Computed values

crystal & symmetry & case & theory & wavenumber of the most intense Raman band in the 120–500 cm⁻¹ region [1/cm] & Raman scattering efficiency of the strongest peak in the 120–500 cm⁻¹ range [10⁻⁹ per cm and steradian] & total Raman scattering efficiency in the 120–500 cm⁻¹ range (excluding LO modes) [10⁻⁹ per cm and steradian] & Raman area ratio A$_{peak}$/A$_{total}$ (strongest peak within 120–500 cm⁻¹ over full spectrum) [%] & highest zone-centre vibrational wavenumber excluding the longitudinal-optical (LO) shift [1/cm] \\
\hline
TlSb(BO$_3$)$_2$ & R$\bar{3}$ & window: 120 500 & PBEsol & 398 & 599.2 & 764.1 & 62 & 1219 \\